ZnSn₂Te₃ in P3̄m1, no. 164 by SCAN (remark: doubtful) → electronic DOS in a window of about ±0.2 eV centered on the Fermi energy 0.206 states/eV per atom
Nb₂Ta₄N₃ in Cm, no. 8, +2% biaxial strain in the (001) plane, other dimensions held by DFT-PBE → electronic DOS in a window of about ±0.2 eV centered on the Fermi energy 0.390 states/eV per atom
PdCo in P3m1, no. 156, no spin by DFT-PBEsol → electronic DOS in a window of about ±0.2 eV centered on the Fermi energy 2.667 states/eV per atom, E − E(FM start) 324.7 meV per Co atom
Pt₃PdSi₄ in Amm2, no. 38, -1% uniaxial strain along [010] by DFT-PBE → electronic DOS in a window of about ±0.2 eV centered on the Fermi energy 0.146 states/eV per atom
Ti₂SiPb in P6̄m2, no. 187, -0.5% biaxial strain in the (0001) plane by DFT-PBEsol → electronic DOS in a window of about ±0.2 eV centered on the Fermi energy 0.671 states/eV per atom, elastic strain energy 0.489 meV per atom, half-trace of the in-plane stress tensor (compression negative) -0.556 GPa
Co₃TiHfGeSi₃ in Pm, no. 6, +6.75% shear strain between [010] and [001] by DFT-PBE → electronic DOS in a window of about ±0.2 eV centered on the Fermi energy 0.674 states/eV per atom, elastic strain energy 12.79 meV per atom, shearing stress 4.496 GPa
RuMoRbAs₂ in I4̄m2, no. 119, +1.6% uniaxial strain along [110] by DFT-PBE → electronic DOS in a window of about ±0.2 eV centered on the Fermi energy 0.620 states/eV per atom, elastic strain energy 0.819 meV per atom, uniaxial stress (+ tensile, − compressive) 0.998 GPa
InTlNb₆ in Pm3̄, no. 200, on the lattice of Nb6CdIn by DFT-PBEsol → electronic DOS in a window of about ±0.2 eV centered on the Fermi energy 1.475 states/eV per atom
GST-124 in R3̄m, no. 166, -1% biaxial strain in the (0001) plane by WC (remark: doubtful) → electronic DOS in a window of about ±0.2 eV centered on the Fermi energy 0.333 states/eV per atom
Ag in Fm-3m by rSCAN → electronic DOS in a window of about ±0.2 eV centered on the Fermi energy 0.257 states/eV per atom, Fermi velocity averaged over the Fermi surface 14.72 10⁵ m/s, Hill-averaged shear modulus GH 30.92 GPa, Hill Young's modulus EH 84.55 GPa, c11 127.9 GPa, c12 95.16 GPa; vs experiment: shear modulus 30.3 GPa (fcc), Young's modulus 82.7 GPa (293 K, isotropic aggregate), C11 122.2 GPa (fcc, single crystal, 298 K), C12 93 GPa (cubic, single crystal, 298 K, adiabatic)
Ru₃SiGe₄ in P3m1, no. 156, -2.25% biaxial strain in the (0001) plane by SCAN → electronic DOS in a window of about ±0.2 eV centered on the Fermi energy 0.673 states/eV per atom
FeB-type TiSi in Pnma, -1% uniaxial strain along [001] by LDA (VWN) → electronic DOS in a window of about ±0.2 eV centered on the Fermi energy 0.309 states/eV per atom